DFT results

Task: estimate the r2SCAN meta-GGA result for CaSn₂O₅ (space group No. 15).
Answer: calculated bandgap 2.24 eV